Simulation summary

Ti2WS4Se2 [Cm] | rev-vdW-DF2 | density of electronic states g(E) within roughly 0.2 eV on either side of the Fermi level 0.488 states/eV per atom
ordered Ga0.125Al0.875As [Pmm2] | B1WC | theoretical Eg (direct) 2.128 eV
HfPtCuIn [F-43m] | DFT-PBEsol | average volume per atom 16.6 Å3/atom
MgCo6GaC2 [Fm-3m], +3% uniaxial strain along [111], other dimensions held | DFT (r2SCAN) | total magnetic moment per atom 0.55 μB per atom
TiV2NiSi2 [R-3m] | DFT-PBEsol | average volume per atom 15.2 Å3/atom
Ba2GaVO6 [Fm-3m] | RPA@r2SCAN | enthalpy of formation -2.70 eV atom⁻¹
pyrochlore bismuth iridate, +0.75% biaxial strain in the (111) plane | PET-OMAD-S (machine-learned potential) | E_strain 1.429 meV atom⁻¹ | half-trace of the in-plane stress tensor (compression negative) 2.444 GPa
NbAuAl [P6_3/mmc] | PET-MAD-S 1.6 (machine-learned potential) | average volume per atom 16.7 Å3/atom
TiS2 (titanium disulfide) [P6_3/mmc] | HSE06+D3(BJ) (remark: doubtful: it includes the strain energy of another functional's geometry) | enthalpy of formation -1.39 eV atom⁻¹ [lab value: TiS2 (hexagonal, P-3m1): formation enthalpy = -407.1 kJ/mol (298 K)]
SnSiTe3 [P-31m] | rev-vdW-DF2 | density of electronic states g(E) within roughly 0.2 eV on either side of the Fermi level 0.417 states/eV per atom
CoCuIn [I4mm], at 4 GPa | DFT (r2SCAN) | volume change -2.520 %
CoSi (cobalt monosilicide) [C2/m] | AM05 | density of electronic states g(E) within roughly 0.2 eV on either side of the Fermi level 0.494 states/eV per atom